binary-encounter-Bethe (BEB) theory on G0W0 levels//ωB97X-D3(BJ) predicts that gaseous CoFCl2 (name: dichlorofluorocobalt) (remark: not checked against measurements) has a total electron-impact ionization cross section at the peak of 10.4 Å² and an electron energy at the ionization cross section maximum of 89 eV.

LAK on r2SCAN geometries gives an O atom (bonded to 1 In, 1 Ga and 1 Zn; 3.13 Å from the defect) at an O vacancy holding one H (charge -1; as H on metal; the missing O was bonded to 1 In, 1 Ga and 2 Zn; nearest metals Ga at 1.9 Å, Zn at 2.1 Å, In at 2.4 Å, Zn at 2.6 Å and In at 3.3 Å) in amorphous In-Ga-Zn oxide (In:Ga:Zn = 1:1:4) (remark: such values missed their lab check; a learned potential made the glass; it may ionize in a larger cell; metals trap two of the electrons, and in HSE06 such forms are almost never as stable as charge +1) a ¹⁷O quadrupolar coupling constant C_Q of 4.65 MHz.

HISS predicts that a complex of a substitutional carbon atom and a substitutional tellurium atom (C_Si–Te_Si) in diamond cubic elemental silicon (total magnetic moment 1 μB for q = +1 and 0 μB for q = 0) (remark: this method missed its lab check) has an E(+/0) - E_VBM of 0.81 eV and an E_CBM - E(+/0) of 0.62 eV.

DD-PBE0 on HSE06 geometries predicts that a complex of boron on the germanium site and fluorine in an interstitial position (B_Ge–F_i) in zinc-blende Si0.5Ge0.5 (F-43m, #216) (an ordered alloy, charge -1, spin 1/2, about Cs symmetry, nucleus: Si with 4 Ge at 2.36 to 2.41 Å, 2.36 Å from the atom with the most spin, mean of 2 alike) (remark: this charge is never the stable one; probably depends on the cell's size; the isotropic part lacks core polarization) has an isotropic hyperfine interaction with the ²⁹Si nucleus of -73.6 MHz and a ²⁹Si anisotropic HFCC A_aniso (A∥ = A_iso + 2A_aniso) of -2.89 MHz.